DFT results

Task: estimate the ωB97X-D3(BJ) result for gaseous WF5(NiPr2)⁺ (doublet, cation of: (diisopropylamido)pentafluorotungsten) (remark: the ion is at best metastable).
Answer: shortest W-F distance (center to ligand) 1.809 Å, longest W-F distance (center to ligand) 1.819 Å, W-N distance 2.153 Å, smallest F-W-F angle 88 degrees, largest F-W-F angle 173 degrees and smallest F-W-N angle 82 degrees